## InGa3N4 (Cm)
DFT (r2SCAN) results
cell volume per atom: 12.4 Å3/atom

## tetragonal CuMg₂InS₄ (I-42m, #121), Zn_In center
r2SCAN with HSE06 band edges results
remark: further charges may be stable
transition level ε(0/-) measured from the VBM: 0.66 eV
transition level ε(0/-) measured down from the CBM: 1.74 eV

## cubic Ca₆In₂O (Fm-3m, #225), migration of the O vacancy, path: the easiest
r2SCAN on a learned potential's paths results
migration barrier: 2.55 eV

## monoclinic SnGeS₃ (P2₁/c, #14), Fe_Ge center
r2SCAN+rVV10 with HSE06 band edges results
remark: further charges may be stable
transition level ε(-/2-) measured from the VBM: 1.13 eV
transition level ε(-/2-) measured down from the CBM: 1.03 eV

## alpha-Rh₂As, (100) surface, As termination above 2 Rh
DFT (r2SCAN) results
work function: 4.60 eV

## tetragonal La₃Ag (P4/mmm, #123), (102) surface, La termination above LaAg
DFT (r2SCAN) results
work function: 2.98 eV

## MnCoSiGe (Ge content 25%) (Pnma, #62), chemically disordered alloy
DFT (r2SCAN) results
mixing energy: 1.6 meV/atom
interaction parameter of mixing Ω_mix: 0.026 eV per shared site
spin magnetisation per atom: 1.33 μB/atom
theoretical density: 6.92 g/cm³
excess volume relative to Vegard's law: 0.0 %

## tetragonal ordered AlSb₀.₅P₀.₅ (I-42d, #122), Va_P (q = 0) center, P-rich
r2SCAN+rVV10 results
E_form: 4.15 eV